First-principles data

rhombohedral Sc2AsO (space group R-3m)
functional: DFT (r2SCAN)
formation energy: -2.16 eV atom⁻¹

AlVGe (space group P4/nmm)
functional: DFT (PBEsol)
formation energy: -0.28 eV atom⁻¹

trigonal Hf2Ti3MoN6 (space group P-3m1)
functional: DFT (PBEsol)
formation energy: -1.61 eV atom⁻¹

monoclinic GaSn2 (space group C2/m)
functional: r2SCAN+D3(BJ)-ATM
formation energy: 0.21 eV atom⁻¹

Al3PO7 (space group R3m)
functional: SevenNet-0 (machine-learned potential)
formation energy: -2.83 eV atom⁻¹

triclinic ordered SnS0.5Se1.5 (space group P-1)
functional: DFT (LDA)
remark: doubtful: it includes the strain energy of another functional's geometry
formation energy: -0.38 eV atom⁻¹

MgPt2In (space group P4/mmm)
functional: DFT (LDA)
formation energy: -0.70 eV atom⁻¹

cubic Fr2NaInF6 (space group Fm-3m)
functional: DFT (r2SCAN)
formation energy: -2.97 eV atom⁻¹

monoclinic LaYTl2Te4 (space group P2/m)
functional: PET-MAD-S 1.6 (machine-learned potential)
formation energy: -1.32 eV atom⁻¹

tetragonal Sc3OsRuAu (space group I4/mmm)
functional: PET-OMAD-S (machine-learned potential)
formation energy: -0.63 eV atom⁻¹

CaAl2C2 (space group P-3m1)
functional: RPA@r2SCAN
formation energy: -0.39 eV atom⁻¹

Pt4Ge4Te3S (space group R3)
functional: DFT (PBEsol)
formation energy: -0.49 eV atom⁻¹